PET-OMAD-S (machine-learned potential) gives ZrInN2 (space group P4/mmm) a speed of sound (shear waves, polycrystal) of 3.404 km s⁻¹ and a Debye temperature Θ_D from the average sound velocity of 488.7 K.